| crystal | case | theory | remark | result |
|---|---|---|---|---|
| bilayer of α-In2Se3-type Ga2Te3 (fourfold side up) on α-In2Se3-type Ga2Te3 (fourfold side down) in AbBcA CaBbC stacking | sites lettered from the bottom, anions in capitals | HSE06 on r2SCAN+rVV10 geometries | not checked against measurements; a layer's own planes slip at some shifts, so it may keep its form only by symmetry | valence band maximum relative to the vacuum above (at 0.30 of the way from Γ to M) -4.611 eV; share of the valence band maximum on layer 1 from the bottom 50 %; share of the valence band maximum on layer 2 from the bottom 50 %; conduction band minimum relative to the vacuum above (at M) -4.123 eV; share of the conduction band minimum on layer 1 from the bottom 50 %; share of the conduction band minimum on layer 2 from the bottom 50 % |
| 1L-TiOI₂ in the NbOI₂-type phase | relaxed from a polar start | HSE06 on r2SCAN+rVV10 geometries | not checked against measurements | valence band maximum relative to the vacuum above (at Γ) -5.866 eV; conduction band minimum relative to the vacuum above (at Γ) -4.655 eV |
| Janus monolayer Si₂STe of SnS type with Si–S in the top sublayer and Si–Te in the bottom sublayer | relaxed from a polar start | HSE06 on r2SCAN+rVV10 geometries | not checked against measurements; another form is lower than the polar one | valence band maximum relative to the vacuum above (at 0.78 of the way from Γ to X) -4.777 eV; conduction band minimum relative to the vacuum above (at 0.11 of the way from Y to S) -3.510 eV |
| 6-layer WSe₂ film with layer sequence AbA CaC AbA BcB CaC AbA | sites lettered from the bottom, anions in capitals | r2SCAN+rVV10 | not checked against measurements | valence band maximum relative to the vacuum above (at Γ) -5.142 eV; share of the valence band maximum on layer 1 from the bottom 0.00 %; share of the valence band maximum on layer 2 from the bottom 2 %; share of the valence band maximum on layer 3 from the bottom 9 %; share of the valence band maximum on layer 4 from the bottom 30 %; share of the valence band maximum on layer 5 from the bottom 44 % |
| 1L-ZrOF₂ in the NbOI₂-type phase | relaxed from a polar start | DFT (PBEsol) | not checked against measurements; it has no polar well | valence band maximum relative to the vacuum above -6.884 eV; conduction band minimum relative to the vacuum above -3.435 eV |
| an α-In2Se3-type monolayer of GaInS3 (S-Ga-S-In-S from the bottom) | relaxed from a polar start, fourfold metal below and sixfold above | DFT (LDA) | not checked against measurements | valence band maximum relative to the vacuum above -6.960 eV; conduction band minimum relative to the vacuum above -6.081 eV |
| parallel bilayer of GaSe-type InS in AbbA BccB stacking | sites lettered from the bottom, anions in capitals | r2SCAN+rVV10 | not checked against measurements | valence band maximum relative to the vacuum above (at 0.18 of the way from Γ to K) -6.376 eV; share of the valence band maximum on layer 1 from the bottom 52 %; share of the valence band maximum on layer 2 from the bottom 48 %; conduction band minimum relative to the vacuum above (at Γ) -4.517 eV; share of the conduction band minimum on layer 1 from the bottom 47 %; share of the conduction band minimum on layer 2 from the bottom 53 % |
| PtSe₂ under PtSSe (Se-Pt-S from the bottom), AbC BaC-stacked bilayer | sites lettered from the bottom, anions in capitals, strained to a common lattice | r2SCAN+rVV10 | not checked against measurements | valence band maximum relative to the vacuum above (at 0.24 of the way from Γ to K) -6.284 eV; share of the valence band maximum on layer 1 from the bottom 54 %; share of the valence band maximum on layer 2 from the bottom 46 %; conduction band minimum relative to the vacuum above (at 0.50 of the way from Γ to M) -5.237 eV; share of the conduction band minimum on layer 1 from the bottom 59 %; share of the conduction band minimum on layer 2 from the bottom 41 % |
| an SnS-type monolayer of SnGeSe2 (Ge and Se above, Sn and Se below) | relaxed from a polar start | PBEsol with spin-orbit coupling | not checked against measurements | valence band maximum relative to the vacuum above (at 0.80 of the way from Γ to X) -4.557 eV; conduction band minimum relative to the vacuum above (at 0.85 of the way from Γ to Y) -3.784 eV |
| AbbA CbA-stacked ZrSSe/GaSe heterobilayer with ZrSSe on top (S-Zr-Se from the bottom) | sites lettered from the bottom, anions in capitals, strained to a common lattice | HSE06 on r2SCAN+rVV10 geometries | not checked against measurements | valence band maximum relative to the vacuum above (at 0.18 of the way from Γ to K) -6.289 eV; share of the valence band maximum on layer 1 from the bottom 88 %; share of the valence band maximum on layer 2 from the bottom 12 %; conduction band minimum relative to the vacuum above (at M) -5.031 eV; share of the conduction band minimum on layer 1 from the bottom 1 %; share of the conduction band minimum on layer 2 from the bottom 99 % |
| bilayer of GaSe-type Ga2SSe (Se-Ga-Ga-S from the bottom) on HfS2 in AbC BccB stacking | sites lettered from the bottom, anions in capitals, strained to a common lattice | DFT (LDA) | not checked against measurements | valence band maximum relative to the vacuum above -6.225 eV; conduction band minimum relative to the vacuum above -5.567 eV |
| bilayer of H-MoSTe (S-Mo-Te from the bottom) on H-MoSTe (Te-Mo-S from the bottom) in AbA CbC stacking | sites lettered from the bottom, anions in capitals | optB86b-vdW | not checked against measurements | valence band maximum relative to the vacuum above -3.768 eV; conduction band minimum relative to the vacuum above -3.563 eV |
| bilayer of GaSe-type GaInS2 (S-In-Ga-S from the bottom) on GaSe-type GaInS2 (S-Ga-In-S from the bottom) in AbbA BccB stacking | sites lettered from the bottom, anions in capitals | rev-vdW-DF2 with spin-orbit coupling | not checked against measurements | valence band maximum relative to the vacuum above (at 0.21 of the way from Γ to K) -6.082 eV; share of the valence band maximum on layer 1 from the bottom 50 %; share of the valence band maximum on layer 2 from the bottom 50 %; conduction band minimum relative to the vacuum above (at Γ) -4.679 eV; share of the conduction band minimum on layer 1 from the bottom 50 %; share of the conduction band minimum on layer 2 from the bottom 50 % |
| AbA–BcB stacking of bilayer WSSe with its S-W-Se sheets in S-to-S contact | at -4% biaxial strain, sites lettered from the bottom, anions in capitals | optB86b-vdW | not checked against measurements | valence band maximum relative to the vacuum above -5.037 eV; conduction band minimum relative to the vacuum above -3.715 eV |
| 5-layer stack of InSe in AbbA BccB CaaC AbbA CaaC stacking | sites lettered from the bottom, anions in capitals | rev-vdW-DF2 with spin-orbit coupling | not checked against measurements | valence band maximum relative to the vacuum above (at 0.12 of the way from Γ to K) -5.558 eV; share of the valence band maximum on layer 1 from the bottom 11 %; share of the valence band maximum on layer 2 from the bottom 24 %; share of the valence band maximum on layer 3 from the bottom 30 %; share of the valence band maximum on layer 4 from the bottom 24 %; share of the valence band maximum on layer 5 from the bottom 12 % |
| bilayer of GaSe-type GaInS2 (S-Ga-In-S from the bottom) on SnS2 in AbC AccA stacking | sites lettered from the bottom, anions in capitals, strained to a common lattice | rev-vdW-DF2 with spin-orbit coupling | not checked against measurements | valence band maximum relative to the vacuum above (at 0.28 of the way from Γ to K) -6.675 eV; share of the valence band maximum on layer 1 from the bottom 11 %; share of the valence band maximum on layer 2 from the bottom 89 %; conduction band minimum relative to the vacuum above (at M) -5.770 eV; share of the conduction band minimum on layer 1 from the bottom 96 %; share of the conduction band minimum on layer 2 from the bottom 4 % |
| bilayer of GaSe-type GaInSe2 (Se-Ga-In-Se from the bottom) on SnSe2 in AbC BccB stacking | sites lettered from the bottom, anions in capitals, strained to a common lattice | DFT (LDA) | not checked against measurements | valence band maximum relative to the vacuum above -6.061 eV; conduction band minimum relative to the vacuum above -5.634 eV |
| single CuInP₂S₆-type layer of CuInP₂Se₆ | at -4% biaxial strain, relaxed from a polar start, dipole pointing down | DFT (LDA) | not checked against measurements; it has no polar well | valence band maximum relative to the vacuum above -4.911 eV; conduction band minimum relative to the vacuum above -4.175 eV |
| ZrSSe on ZrS₂ with the Se plane at the interface (Se-Zr-S upward), AbC BcA stacking | sites lettered from the bottom, anions in capitals, strained to a common lattice | rev-vdW-DF2 | not checked against measurements | valence band maximum relative to the vacuum above -5.924 eV; conduction band minimum relative to the vacuum above -5.479 eV |
| bilayer of GaSe-type GaInS2 (S-In-Ga-S from the bottom) on SnSe2 in AbC AccA stacking | sites lettered from the bottom, anions in capitals, strained to a common lattice | DFT (LDA) | not checked against measurements | valence band maximum relative to the vacuum above -5.636 eV; conduction band minimum relative to the vacuum above -5.031 eV |
| vertical stack of monolayer WS₂ (top) and polar monolayer α-In₂Se₃ (bottom) | √7×√7 on 2×2 cells, rotated by 19°, the polar layer strained to fit, the polar layer's dipole towards WS2, which lies on its fourfold side | rev-vdW-DF2 | not checked against measurements | valence band maximum relative to the vacuum above -5.530 eV; conduction band minimum relative to the vacuum above -4.764 eV |